First-principles data

Compound	Symmetry	Method	Bulk modulus [GPa]
Pr2USe5	Pnma	r2SCAN+rVV10	68
BaRh2InGa	P4/nmm	r2SCAN	87
rhombohedral CaZrZn₁₇	R3m	r2SCAN	95
SrCuGa2	Cmcm	r2SCAN	56
Dy3Ni13B2	P6/mmm	r2SCAN	172
trigonal BaMn(SO₄)₂	P321	r2SCAN+U	32
monoclinic La₃Au₄Al₇	C2/m	r2SCAN	92
C13H18N4S	P-1	r2SCAN+rVV10	11
Ti2Ni-type Mg₂Pd	-	r2SCAN	75
trigonal ZnCrTeO₆	P3̄1c	r2SCAN	145
CuV4Te8	F-43m	r2SCAN+rVV10	55
orthorhombic Zr₃BiN	Cmcm	r2SCAN	131
orthorhombic BaPd₂Ga₂Al	Cmcm	r2SCAN	88
hexagonal Sc₆WTe₂	P6̄2m	r2SCAN	68
trigonal YSc₃Al₈	P3m1	r2SCAN	92
TiTaAl	Pnma	r2SCAN	149